First-principles data

According to r2SCAN+rVV10, SrTaS3 in Pma2 has a net moment of 0.00 μB per atom.

According to r²SCAN, MoGa2 intermetallic in Cmcm, No. 63 has a net moment of 0.00 μB per atom.

At the r2SCAN+U level, Hg3FeF6 in R-3 shows a net moment of 0.00 μB per atom.

According to r²SCAN, tungsten molybdenum oxide (WMoO6) in R3, No. 146 has a net moment of 0.00 μB per atom.

According to r²SCAN, cesium cobalt hydride (Cs2CoH7) in Imm2, No. 44 has a net moment of 0.00 μB per atom.

At the GGA-PBE level, KB3H3 in Fm-3m, No. 225 shows a net moment of 0.00 μB per atom.

According to r2SCAN+U, mercury cobalt fluoride (HgCoF8) in C2/m, No. 12 has a net moment of 0.30 μB per atom.

According to GGA-PBE, Si2O3F2 in I213, No. 199 has a net moment of 0.00 μB per atom.